1. periodic (110) heterostructure of alternating B1-phase MgO and BeO layers, 7 and 1 cation planes in turn, stress-free, space group Pm, pseudocubic axes a ≤ b: DFT (LDA) (remark: not checked against measurements) mean polar displacement of Mg along a 0.012 Å, mean polar displacement of Mg along b 0.012 Å, mean polar displacement of Mg along c 0.052 Å, ionic polarization from formal charges 25.7 μC/cm²
2. B1 MgO with 4 substitutional Be on the Mg sublattice per 16-formula-unit supercell, one quasi-random cell, (111) film at -1% biaxial strain, space group P1, pseudocubic axes a ≤ b ≤ c: DFT (PBEsol) (remark: not checked against measurements; for one orientation of the dopants; includes local shifts around the defects) mean polar displacement of Mg along a 0.043 Å, mean polar displacement of Mg along b 0.047 Å, mean polar displacement of Mg along c 0.071 Å, ionic polarization from formal charges 48.9 μC/cm²